Formula & Symmetry & Case & Theory & Result \\
\hline
Bi2OTe2 & P4/nmm & - & PBE+D3(BJ) & elastic stiffness c33 64.55 GPa; elastic stiffness c44 5.79 GPa \\
beta-indium monoselenide & - & - & PBE+D3(BJ) & elastic stiffness c33 39.30 GPa; elastic stiffness c44 9.05 GPa; Poisson's ratio (Hill) 0.276 \\
ordered Cd0.5Hg0.5S & P-4m2 & - & DFT (LDA) & elastic stiffness c33 79.64 GPa; elastic stiffness c44 26.00 GPa; Poisson's ratio (Hill) 0.382; longitudinal sound speed in the polycrystalline material 3.751 km s⁻¹; shear sound speed (polycrystalline) 1.637 km s⁻¹; Debye temperature ΘD from the average sound velocity 190.2 K \\
ordered ScGa0.5Al0.5O3 & R3 & keeping the In2GaAlO6 lattice & DFT-PBEsol & elastic stiffness c33 258.4 GPa; elastic stiffness c44 71.88 GPa; Poisson's ratio (Hill) 0.283; longitudinal sound speed in the polycrystalline material 7.913 km s⁻¹; shear sound speed (polycrystalline) 4.352 km s⁻¹; Debye temperature ΘD from the average sound velocity 652.0 K \\